Computed values

1. interstitial O near the a-HfO2/a-InGaZn4O7 interface, 2.8 Å into the amorphous InGaZn4O7 from interface 1, bonded to 1 In + 1 O + 1 Zn at charge +1, bonded to 1 Ga + 3 Zn at charge -2: HISS (remark: one site in one model; the defect moves or rebonds away from this site; its depth differs with its charge; the same calculation in HSE06 missed its lab check) effective U for charge state 0 1.49 eV, effective U for charge state -1 -0.48 eV
2. breaking of the Ge-Si bond in a cluster model of SiGe, GeHF2-SiH3, on reaction with HF2⁻ in the aqueous phase, explicit solvation by 3 further H2O, 1 mol dm⁻³ etchant, associative mechanism as an alternative to the lowest route found: ωB97M-V/SMD//B3LYP-D4 (remark: this method missed its lab check; rough, as a constrained structure stands in for a saddle; ωB97M-V's barriers for Ge and SiGe are far above those from measured etch rates) Gibbs free energy barrier at 25 °C (largest rise from the reactants or any preceding minimum) 149.1 kJ mol⁻¹
3. AlH3 on Cu(111): rev-vdW-DF2 (remark: some starts fell apart, so it may be short-lived) nearest surface Cu distance from adsorbate Al 2.47 angstrom, nearest surface Cu distance from adsorbate H 1.63 angstrom, longest Al-H bond length in the adsorbate 1.77 angstrom
4. low-density amorphous InGaZnO4 (4.75 g/cm³), In atom (bonded to 5 O at 2.06 to 2.22 Å), defect-free quenched configuration #5: r2SCAN (remark: such values missed their lab check, which had only other elements; a learned potential made the glass) quadrupole coupling constant C_Q of ¹¹⁵In -176 MHz, ηQ 0.69